First-principles data

At the PW91 level, a (0001)-oriented surface of hcp Cu (P6₃/mmc, No. 194) (slab thickness = 12.6 Å) shows a density of states N(E) averaged over approximately EF ± 0.2 eV of 0.303 states/eV per atom.
According to DFT-PBE, TiMo₂ (Fmmm, No. 69) has a formation energy of -0.07 eV atom⁻¹.